Simulation summary

When RhPd3La4 in Cm, no. 8 (Cm ordered phase) is calculated with HSE06, the computed band gap is 0.0 eV.

When tetragonal WBaO4 (-1.5% isotropic strain within the (001) plane) is calculated with PBEsol, the computed band gap is 4.7 eV.

We ran DD-r²SCANH on CsICl6 in R-3 and found that its computed band gap is 4.3 eV.

When HMnOI in Cmc21, no. 36 is calculated with HSE06, the computed band gap is 2.3 eV.

We ran LAK on Pt2TaSe3Te3 in P3m1, no. 156 and found that its computed band gap is 0.0 eV.

We ran HSE06@PBE on WZnCa2O6 in Fm-3m, no. 225 and found that its computed band gap is 4.9 eV.

When Ga2Co4TaMg in P4/mmm, no. 123 (under uniaxial strain of +2.25% in the [110] direction) is calculated with optB88-vdW, the computed band gap is 0.0 eV.

We ran mBEEF on NdPd2Sn2 in I4/mmm (on the lattice of NdPd2Ge2) and found that its computed band gap is 0.0 eV.

We ran PBEsol+DMFT on Pb2MoO4 in I4/mmm and found that its computed band gap is 0.0 eV.

We ran HSE06+D3 on CSe2 in P42/mnm (at 3 GPa, started as P42/mnm) and found that its computed band gap is 2.2 eV.

When AlLiO2 in Aem2, no. 39 is calculated with HSE06, the computed band gap is 5.2 eV.

When Ni2Sr2As2N in C2/m, no. 12 (under uniaxial strain of +1% in the [001] direction) is calculated with HSE06, the computed band gap is 0.0 eV.

We ran r2SCAN on BiSnSc4Te2 in P2/m, no. 10 and found that its computed band gap is 0.0 eV.

We ran PBE0-1/3 on Bi2S2Se in Pnnm, no. 58 and found that its computed band gap is 2.2 eV.

When PtCrF6 in P-1, no. 2 (at the lattice parameters of CuPtF6) is calculated with HSE06, the computed band gap is 2.5 eV.

When ScYO4 in Cm, no. 8 (+0.5% isotropic strain within the (001) plane) is calculated with HSE06, the computed band gap is 5.4 eV.

We ran mBEEF on Hf2S2SeTe in Cm, no. 8 (pressure: 1 GPa) and found that its computed band gap is 0.0 eV.

When Cu2ScYO4 in P-3m1, no. 164 is calculated with B3PW91, the computed band gap is 4.2 eV.

We ran HSE06 on PtLi3NaO4 in Cm, no. 8 (Cm ordering, 58% unlike pairs) (remark: doubtful: a missing or small moment may come from starting with too little spin, or none) and found that its computed band gap is 0.5 eV.

We ran M06-SX on Si4H8N2S2 in C2/c, no. 15 and found that its computed band gap is 4.7 eV.

When IrRu3W4 in Fmm2, no. 42 is calculated with vdW-DF-cx, the computed band gap is 0.0 eV.

When Ta4IrCu3 in Pmmm is calculated with HSE06, the computed band gap is 0.0 eV.

When PbSn3O8 in Pm, no. 6 (+2% isotropic strain within the (001) plane) is calculated with LDA, the computed band gap is 0.3 eV.

We ran AM05 on PdCoRuV in Pmmm, no. 47 and found that its computed band gap is 0.0 eV.

When MoPb3O6 in C2/m, no. 12 is calculated with HSE12s, the computed band gap is 2.1 eV.

We ran HSE06 on WC-type TaC in P-6m2 and found that its computed band gap is 0.0 eV.

We ran SOGGA11 on Mg4Ca4Si3Ge in I4mm, no. 107 (+1.5% biaxial (001) strain at constant perpendicular cell length) and found that its computed band gap is 0.4 eV.

We ran HSE06 on PbS in Amm2, no. 38 (+1.5% isotropic strain within the (001) plane) and found that its computed band gap is 0.8 eV. When unstrained PbS (phase not stated) is measured, the band gap is 0.41 eV (bulk value).

We ran HSEsol on CuPt6Sb in P4/mmm, no. 123 (P4/mmm ordering, 67% unlike pairs) and found that its computed band gap is 0.0 eV.

When CrPtGa in P3m1 is calculated with LDA, the computed band gap is 0.0 eV.

We ran r²SCAN+rVV10 on SnMn3 in Pm-3n, no. 223 (at the lattice parameters of V3Sn) and found that its computed band gap is 0.0 eV. When unstrained SnMn3 (P63/mmc) is measured, the band gap is 0 eV (a metal, no gap).

We ran HSE06 on Zn5Mg2O7 in Imm2, no. 44 (Imm2 ordering, 48% unlike pairs) and found that its computed band gap is 3.0 eV.